First-principles data

H2O adsorbed on Rh(111) precovered with 1.9 (EtCp) per nm², 1.57 nm² cell / optB88-vdW//rev-vdW-DF2 (remark: the same calculation in rev-vdW-DF2 missed its lab check on clean surfaces) / adsorbate binding energy (negative = attractive) -0.49 eV
NH2 adsorbed on GaN(0001), with three F for every four top Ga atoms, coverage 0.95 per nm², intact / ωB97M-V//r²SCAN+rVV10 (remark: not checked against measurements; the slab has an unscreened polarization field; a bond of the surface opens) / electronic adsorption energy ΔE_ads, exothermic negative -2.02 eV
(CH3)3CNH2 adsorbed on CH2CHCHCH2-precovered Mo(110) with 1.8 CH2CHCHCH2 per nm², A = 1.12 nm² / optB88-vdW//rev-vdW-DF2 (remark: the same calculation in rev-vdW-DF2 missed its lab check on clean surfaces; the layer has a lower arrangement that the search missed) / adsorbate binding energy (negative = attractive) -1.25 eV / adsorption energy penalty vs. the clean surface (positive = weaker binding) 0.15 eV
N2 adsorbed on Ru(0001) precovered with 2.0 CH2CHCHCH2 per nm², 1.02 nm² cell / optB88-vdW//rev-vdW-DF2 (remark: the same calculation in rev-vdW-DF2 missed its lab check on clean surfaces) / adsorbate binding energy (negative = attractive) -0.91 eV / adsorption energy penalty vs. the clean surface (positive = weaker binding) -0.17 eV